- Cu2Cd (P6_3/mmc), +1% [11-20] uniaxial strain: PET-OMat-S (machine-learned potential) energy relative to the unstrained cell 0.346 meV/atom, uniaxial stress, positive in tension 0.735 GPa